Calculations on the band of the torsion of CH3 bonded to Si (mixed with the rock of CH3 bonded to Si; one mode per cell) at the reacting site after the step SiMe3(NMe2) → SiMe3* + NMe2* on pristine β-Ga₂O₃(010) (1.4 nm² surface cell) with rev-vdW-DF2 (remark: not checked against measurements; the product may have lower forms; less sure, as it couples to atoms that were held) yield an IR intensity per cell from the dynamic dipole normal to the surface of 2.0 km/mol. With optB88-vdW//rev-vdW-DF2, we obtain for CHCHCCHCHC(ads) → CHCCHCHC(ads) + CH(ads) on Pt(111) (remark: not checked against measurements) a reaction energy relative to isolated adsorbed species, without coadsorbate interactions of -0.11 eV. Calculations on Au on Al's site in Al4Sb3As [P-43m] (an ordered alloy) with G0W0@r2SCAN + r2SCAN+rVV10 relaxation energies (remark: spin-orbit coupling matters here, and is left out; less sure for a partly filled d or f shell; not converged with the cell's size; not checked against measurements) yield a (−1/−2) charge transition level above the VBM of 1.03 eV. Calculations on a Ga atom (bonded to 4 O; 2.33 Å from the defect) at interstitial H (charge +1; as a hydroxyl; nearest metals Ga at 2.3 Å, Ga at 2.5 Å, Ga at 2.6 Å, Ga at 3.0 Å and Ga at 3.2 Å) in amorphous In-Ga oxide (In:Ga = 1:5) with LAK on r2SCAN geometries (remark: such values missed their lab check; a learned potential made the glass) yield a gallium-71 quadrupolar coupling C_Q of -16.2 MHz. With RPBE//r2SCAN+rVV10, we obtain for the removal of one surface atom as SiBr4(g) on (111) surface of CoSi₂, terminated by a Si-Co-Si trilayer and initially bare, after adsorbing 16.4 Br per square nanometre (1.10 nm² supercell) (remark: not checked against measurements; a rebuilt layer, which a real surface needn't reach; an upper bound; r2SCAN+rVV10's magnetism here may be an artefact) a ΔE_rem (minimum over sites found, any ligands supplied by the surface) of -1.89 eV. Calculations on perovskite BaTiO3 with 4 Sr for Ba and 4 Zr for Ti in 8 formula units (one quasi-random cell, stress-free, space group P1, pseudocubic axes a ≤ b ≤ c, single domain at 0 K and fixed strain) with r2SCAN+rVV10 with PBEsol's Born charges and ε∞ (remark: this method missed its lab check; the cell is polar, so this may be a frozen ferroelectric's response) yield a lowest principal static k-value of 55.9, a middle eigenvalue of the static dielectric tensor of 58.5 and a max. principal static k-value of 68.2. Calculations on the saddle point for the gas-phase Al(CH₃)(OH)Cl + H₂O → Al(OH)₂Cl + CH₄ protonolysis reaction (singlet-state reaction) with ωB97X-D3(BJ) yield a forming H–C bond length of 1.47 Å and a Mayer bond index for the forming H-C bond of 0.38. With harmonic transition-state theory on r2SCAN+rVV10//rev-vdW-DF2, we obtain for the reaction CH3OH* → CH3O* + H* on Rh(111) precovered with 2.5 Me-amd per nm² (1.57 nm² cell, Me-amd: N,N'-dimethylacetamidinate) (remark: the same calculation in rev-vdW-DF2 missed its lab check on clean surfaces' barriers; the slab's lower magnetic state isn't used) a log10 of the forward rate coefficient in s⁻¹ at 200 °C of 6.0, a log10 of the forward rate coefficient in s⁻¹ at 300 °C of 6.9, a log10 of the forward rate coefficient in s⁻¹ at 400 °C of 7.6 and a log10(k_rev/s⁻¹) at 300 °C, per site at unit coverages of 5.5. With r2SCAN, we obtain for S solute atom at a CSL interface of Cu(111) and Mo(110) (one solute per 1.11 nm² of interface, lattice-matched at 10:8 surface cells with a 5.3° twist, mismatch strain of 0.3% and -1.7% taken up by Mo) (remark: not checked against measurements; an idealized interface, with no sites tried inside the Mo; the conductor would break within itself first) a surface segregation energy of the solute at the Mo fracture surface relative to a substitutional site in bulk Cu (negative = favorable) of -3.96 eV. Calculations on a substitutional C impurity at the Si site complexed with a substitutional B impurity at the Si site in beta-Si₃N₄ [P6₃/m] (μ_tot(q = +1) = 2 μB, μ_tot(q = 0) = 1 μB, q = 0 in a metastable atomic configuration) with DD-r2SCAN (remark: such values missed their lab check) yield a vertical emission energy for recombination of a conduction band electron with the defect in charge state +1 of 4.38 eV, an E_abs for electron photoemission to the conduction band from q = 0 (vertical) of 6.55 eV, an Eem for hole capture at q = 0 (vertical, if radiative) of 0.40 eV and an E_abs for hole photoemission to the valence band from q = +1 (vertical) of 2.57 eV. With HSE06 on r2SCAN+rVV10 geometries, we obtain for ZB GaN containing 12.5% beryllium and 12.5% tin (cation basis) (σ = 0, single SQS configuration, Ga₃₆Be₆Sn₆N₄₈) (remark: not checked against measurements) a valence band offset relative to the wurtzite phase (anion-aligned) of -0.23 eV and a shift of the conduction band minimum from its wurtzite-phase value, referenced to the anions of -0.02 eV. With r2SCAN, we obtain for vacancy-mediated Pd diffusion in hafnium carbide (HfC) [Fm3̄m] (substitutional on the C site, paired with a C vacancy, chemical potentials limited by the elemental phases or spontaneous vacancy formation, competing compounds neglected) (remark: this method missed its lab check; diffusion in real samples may be far faster) a Q with thermal equilibrium vacancies (Hf-rich limit) of 3.59 eV and a Q with thermal equilibrium vacancies (C-rich limit) of 5.03 eV. With r2SCAN+rVV10, we obtain for an N atom (in C10H24N3W; bonded to C and W) of reacted W(NtBu)2(NMe2)2 (split into C10H24N3W (on Al and N) and C2H6N (on Al)) on clean AlN(101̄0) slab (surface coverage 0.59 nm⁻²) (remark: other products may be lower) a d(N–C) of 1.44 Å, a d(N–W) of 1.73 Å and a height relative to the topmost heavy atom of the surface before adsorption of 2.9 Å. With r2SCAN, we obtain for an O atom (bonded to 1 In, 1 Ga and 2 Zn; 1.89 Å from the defect) at an O vacancy (charge 0; the missing O was bonded to 2 In and 2 Zn; nearest metals In at 1.8 Å, In at 1.9 Å, Zn at 2.0 Å, Zn at 2.6 Å and Ga at 3.7 Å) in non-crystalline In–Ga–Zn oxide with [In]:[Ga]:[Zn] = 5:1:6 (remark: not checked against measurements; a learned potential made the glass; with the core hole its sign may differ) an O 1s binding energy shift in the initial-state approximation, relative to the O mean in the pristine film of 0.75 eV and an initial-state oxygen 1s core-electron binding energy minus that of the same atom without the defect of 0.56 eV. Calculations on aqueous-phase rupture of the Sn–N linkage in SnF₃-NHSn(OH)₃, a molecular model of surface-oxidised tin nitride, by H₂O₂ whose O–O bond stays unbroken (explicit solvation by 3 further H2O, 1 mol dm⁻³ etchant, mechanism in which the metal first coordinates the new ligand) with ωB97M-V/SMD//B3LYP-D4 (remark: this method missed its lab check; the metal has fewer neighbors than in many solids, so may react far more easily than its film; the metal may hold too few waters; ωB97M-V's barriers on metals are below measured ones; forms with a further bridge, which can be much lower, were left out) yield a Gibbs free energy of activation ΔG‡ at 25 °C for the greatest climb from the reactants or any previously reached minimum of 81.8 kJ/mol and a log10 of the Eyring rate constant per bond (s⁻¹) at 25 °C and 1 M etchant of -1.5. Calculations on Se on C's site in C [Fd-3m] (charge +1, spin 1/2, about Cs symmetry, nucleus: Se with 4 C at 1.79 to 1.84 Å, part of the defect and with the most spin) with HSE06 (remark: the isotropic part lacks core polarization; in a test radical the isotropic part was over 25% off the all-electron value) yield a selenium-77 hyperfine interaction tensor eigenvalue closest to zero of 1393 MHz, a selenium-77 hyperfine interaction tensor eigenvalue with the second-largest absolute value of 1400 MHz and a largest-magnitude principal Se-77 HFCC of 1849 MHz. Calculations on V_O + H near the interface of amorphous SiO₂ on single-layer MoS₂ (1.8 Å into the a-SiO₂ from interface 1) with HSE06+D3(BJ) (remark: one site in one model; the passivant doesn't stay bonded at the defect) yield a total spin moment in charge state +3 of 0.00 Bohr magnetons, a closest-neighbor bond length of the H atom, to S, charge state +3 of 1.349 Å and an intrinsic atomic orbital (IAO) partial charge of H in charge state +3 of 0.17 e. With r2SCAN+rVV10, we obtain for isolated Ni(ads) on biaxially strained Ta(110) (ε = −3%, compressive) a distance to the closest Ta atom at the transition state for the easiest surface hop of 2.37 Å, a vertical distance above the clean surface's outermost atom at the saddle of the minimum-barrier hop of 1.81 Å, a Bader charge at the saddle point for the most favorable hop of -0.59 e and an abs(ms) of the adatom from Hirshfeld partitioning, saddle point of the lowest-barrier hop of 0.00 Bohr magnetons. With r2SCAN, we obtain for an O atom (bonded to 2 In and 1 Ga; to 2 In and 2 Ga without the defect; 2.80 Å from the defect) at an O vacancy (charge +2; the missing O was bonded to 3 Ga; nearest metals Ga at 2.2 Å, Ga at 2.5 Å, Ga at 2.6 Å, Ga at 2.8 Å and Ga at 3.1 Å) in non-crystalline In-Ga oxide of metal composition In:Ga = 2:1 (remark: not checked against measurements; a learned potential made the glass; the structure isn't a minimum in HSE06; without the cell's charged background, about 0.2 eV higher per unit of positive charge; with the core hole its sign may differ) an O 1s binding energy shift in the initial-state approximation, relative to the O mean in the pristine film of -0.04 eV and an initial-state oxygen 1s core-electron binding energy minus that of the same atom without the defect of -0.23 eV. Calculations on a-SiOC with 9% C and no H, with a single Ag interstitial (q = 0, mean over supercells) with HSE06 on r2SCAN geometries (remark: not checked against measurements; the glass is a bond-switching model; a lower path may be missing) yield an overall barrier to travel 10 Å from the most stable position of 1.00 eV. Calculations on the CH₃C(CH₂)CH₃ adsorbate on a tetragonal WSi₂(112) slab with Si termination and a pre-existing Si adlayer of 14.5 atoms/nm² (supercell area of 1.24 nm²) with rev-vdW-DF2 (remark: this method missed its lab check on clean surfaces; the surface itself rearranges; an adsorbed state may be short-lived; the search may have missed a lower arrangement of the layer) yield an Ead (negative = bound) of -2.02 eV and a coverage-induced change in adsorption energy from the clean surface (positive if weaker) of -0.76 eV. Calculations on gaseous InH(OEt) (name: ethoxohydridoindium) with binary-encounter-Bethe (BEB) theory on G0W0 levels//ωB97X-D3(BJ) (remark: not checked against measurements) yield an electron-impact TICS at 50 eV of 12.0 Å², an electron-impact TICS at 70 eV of 12.8 Å², an electron-impact TICS at 100 eV of 12.6 Å², an electron-impact TICS at 200 eV of 10.3 Å², an electron-impact TICS at 500 eV of 6.27 Å² and an electron-impact TICS at 1000 eV of 3.87 Å². Calculations on monoclinic (P21/c) Hf0.25Zr0.75O2 with Ga on 12.5% of the cation sites and compensating vacancies on 3.12% of the O sites (stress-free, one quasi-random Zr21Hf7Ga4O62 cell) with r2SCAN+rVV10 (remark: not checked against measurements) yield a shortest pseudocubic lattice parameter of 5.108 Å, a middle pseudocubic lattice parameter of 5.158 Å and a pseudocubic long-axis length of 5.299 Å. With optB86b-vdW on r2SCAN geometries, we obtain for migration of the Cd interstitial in titanium silicide (TiSi₂) [Fddd] (c > b > a) (remark: not checked against measurements) an Em along [100] of 0.85 eV, a migration energy for three-dimensional diffusion of 1.04 eV and a solution energy at the highest saddle point, relative to bulk Cd of 5.12 eV.